Simulation summary

amorphous InGaZnO4, Zn atom (neighbours O at 1.90, 1.96 and 2.02 Å; nearest metal In at 3.03 Å; 1.89 Å from the defect) at an O vacancy (charge +1; the missing O was bonded to 2 In and 2 Zn; nearest metals Zn at 1.9 Å, In at 2.1 Å, In at 2.4 Å, Ga at 3.0 Å and Zn at 3.4 Å); LAK on r2SCAN geometries (remark: a learned potential made the glass; it may ionize in a larger cell; this form is never the stable one in HSE06); s-channel spin population in the atom's projector augmented-wave sphere 0.045 electrons; l = 1 projected spin population in the atom's PAW augmentation sphere 0.043 electrons; local d spin magnetization in the PAW sphere 0.007 electrons
amorphous 3:1:2 indium-gallium-zinc oxide, Zn atom (neighbours O at 1.95, 1.96 and 1.96 Å; nearest metal Ga at 2.89 Å; 1.72 Å from the defect) at an O vacancy holding one H (charge 0; as H on metal; the missing O was bonded to 3 In and 1 Ga; nearest metals Zn at 1.7 Å, Ga at 1.8 Å, In at 2.5 Å, Zn at 2.9 Å and Zn at 3.5 Å); HSE06 on r2SCAN geometries (remark: a learned potential made the glass; this form is never the stable one in HSE06); s-channel spin population in the atom's projector augmented-wave sphere 0.038 electrons; l = 1 projected spin population in the atom's PAW augmentation sphere 0.043 electrons; local d spin magnetization in the PAW sphere 0.008 electrons
non-crystalline In-Ga oxide of metal composition In:Ga = 1:5, O atom (neighbours Ga at 1.89 Å (which has 4 O), Ga at 1.95 Å (3 O), Ga at 2.02 Å (5 O); 2.61 Å from the defect) at an O vacancy (charge +1; the missing O was bonded to 3 Ga; nearest metals Ga at 1.8 Å, Ga at 2.2 Å, Ga at 2.2 Å, Ga at 2.7 Å and Ga at 3.4 Å); DFT-r2SCAN (remark: a learned potential made the glass; this form is never the stable one in HSE06); s-channel spin population in the atom's projector augmented-wave sphere 0.009 electrons; l = 1 projected spin population in the atom's PAW augmentation sphere 0.049 electrons
non-crystalline In-Zn oxide of metal composition In:Zn = 1:3, O atom (neighbours Zn at 1.95 Å (which has 4 O), Zn at 1.98 Å (4 O), Zn at 2.02 Å (4 O), In at 2.27 Å (4 O); 2.96 Å from the defect) at an O vacancy (charge +1; the missing O was bonded to 2 In and 1 Zn; nearest metals Zn at 1.8 Å, In at 2.2 Å, In at 2.3 Å, Zn at 3.2 Å and Zn at 3.3 Å); LAK on r2SCAN geometries (remark: a learned potential made the glass; it may ionize in a larger cell; this form is never the stable one in HSE06); s-channel spin population in the atom's projector augmented-wave sphere 0.007 electrons; l = 1 projected spin population in the atom's PAW augmentation sphere 0.062 electrons